{"compound": "AuAl2", "space_group": "Fm-3m, No. 225", "system": "Co-for-Au substitution, rich limits from the elemental reference phases or the onset of spontaneous vacancy formation, neglecting secondary compound phases", "method": "optB86b-vdW on r²SCAN geometries", "remark": "not checked against measurements", "defect formation energy of dissolved Co, Au-rich chemical potentials, bulk Co reference [eV]": 0.10, "defect formation energy of dissolved Co, Al-rich chemical potentials, bulk Co reference [eV]": -1.22}
{"compound": "Y atom dissolved interstitially in amorphous W36Si14N50", "system": "largest interstitial voids as initial sites, relaxed, arithmetic mean over sites", "method": "PBEsol on r²SCAN geometries", "remark": "not checked against measurements; a learned potential made the glass; an estimate, as the glass settled further at some sites", "solution energy with respect to elemental bulk Y [eV]": -3.02}
{"compound": "Hf2Si2O5N2 in the amorphous state", "system": "one triplet O2 molecule, most favorable site in one cell, center to nearest glass atom 2.42 Å before insertion, shortest contact after insertion 2.28 Å for O–Hf", "method": "rev-vdW-DF2 on r²SCAN+rVV10 geometries", "remark": "not checked against measurements; a learned potential made the glass; the search can miss sites where the gas takes an electron or reacts; the gas is partly an ion, which semilocal DFT favours; some of the gas's spin passes to the glass", "energy of solution from the gas phase (negative if energetically favourable) [eV]": -0.48}
{"compound": "As2Se3 in the amorphous state", "system": "one NO molecule, most favorable site in one cell, center to nearest glass atom 3.03 Å before insertion, shortest contact after insertion 2.83 Å for N–As", "method": "rev-vdW-DF2 on r²SCAN+rVV10 geometries", "remark": "not checked against measurements; a learned potential made the glass; the search can miss sites where the gas takes an electron or reacts", "energy of solution from the gas phase (negative if energetically favourable) [eV]": -0.37}
{"compound": "MoSi2", "space_group": "I4/mmm", "system": "interstitial Os", "method": "r²SCAN", "remark": "not checked against measurements; may not be converged with the cell's size", "Os defect formation energy (reference: elemental bulk Os) [eV]": 6.50}
{"compound": "NiAl", "space_group": "Pm-3m", "system": "interstitial I, most stable site, I takes a site of Al and pushes that atom out, I next to 9 Ni and 6 Al, one Al atom moved from its own site to a site of Ni, host Ni displaced off the lattice sites, I taken from I2 gas", "method": "r²SCAN", "remark": "not checked against measurements; the lowest interstitial has a host atom off its site, which may take a high barrier to reach; the small cell strains the interstitial, raising its energy", "dissolution energy neglecting zero-point vibrations [eV]": 10.01, "solution energy E_sol including zero-point energy [eV]": 10.02}
{"compound": "ZrB2", "space_group": "P6/mmm, No. 191", "system": "vanadium-for-Zr substitution", "method": "PBEsol on r²SCAN geometries", "remark": "not checked against measurements; may not be converged with the cell's size", "solution energy of V relative to bulk V and bulk Zr [eV]": 1.90}
{"compound": "TiC", "space_group": "Fm-3m, No. 225", "system": "vanadium-for-Ti substitution, rich limits from the elemental reference phases or the onset of spontaneous vacancy formation, neglecting secondary compound phases", "method": "r²SCAN", "remark": "not checked against measurements", "defect formation energy of dissolved V, Ti-rich chemical potentials, bulk V reference [eV]": -0.52, "defect formation energy of dissolved V, C-rich chemical potentials, bulk V reference [eV]": -1.32}
{"compound": "Au", "space_group": "Fm-3m, No. 225", "system": "substitutional Ni impurity", "method": "PBEsol on r²SCAN geometries", "remark": "not checked against measurements", "Ni defect formation energy (reference: elemental bulk Ni) [eV]": 0.40}
{"compound": "La atom dissolved interstitially in amorphous Al3O3N", "system": "in charge state +3, E_F = (E_VBM + E_CBM)/2, averaged over the most favourable site per cell", "method": "DD-PBE0 on r²SCAN geometries", "remark": "not checked against measurements; a learned potential made the glass", "dissolution energy with respect to a free La atom [eV]": -6.86}
{"compound": "Pd2Si", "space_group": "P-62m, No. 189", "system": "K-for-Si substitution, most stable of the symmetry-inequivalent sites", "method": "PBEsol on r²SCAN geometries", "remark": "not checked against measurements", "solution energy of K relative to bulk K and bulk Si [eV]": 4.18}
{"compound": "Mo3Al", "space_group": "Pm-3n, No. 223", "system": "Ag-for-Al substitution, rich limits from the elemental reference phases or the onset of spontaneous vacancy formation, neglecting secondary compound phases", "method": "r²SCAN", "remark": "not checked against measurements", "defect formation energy of dissolved Ag, Mo-rich chemical potentials, bulk Ag reference [eV]": 1.60, "defect formation energy of dissolved Ag, Al-rich chemical potentials, bulk Ag reference [eV]": 2.63}
{"compound": "an extra Ni atom in amorphous ZrO2", "system": "charge +2, Fermi level at mid-gap, mean over cells' lowest sites", "method": "r²SCAN", "remark": "not checked against measurements; a learned potential made the glass", "solution energy with respect to elemental bulk Ni [eV]": -0.19, "dissolution energy with respect to a free Ni atom [eV]": -4.78}
{"compound": "one additional Ir atom in a densified amorphous SiO2 network", "system": "in charge state -1, E_F = (E_VBM + E_CBM)/2, averaged over the most favourable site per cell", "method": "r²SCAN", "remark": "not checked against measurements; the glass is a bond-switching model", "solution energy with respect to elemental bulk Ir [eV]": 5.52, "dissolution energy with respect to a free Ir atom [eV]": -1.59}
{"compound": "TaB2", "space_group": "P6/mmm, No. 191", "system": "Ge-for-B substitution", "method": "RPBE on r²SCAN geometries", "remark": "not checked against measurements", "solution energy of Ge relative to bulk Ge and bulk B [eV]": 5.20}
{"compound": "NiSi2", "space_group": "Fm-3m", "system": "Cr on Si's site", "method": "optB86b-vdW on r²SCAN geometries", "remark": "not checked against measurements", "solution energy of Cr relative to bulk Cr and bulk Si [eV]": 0.49}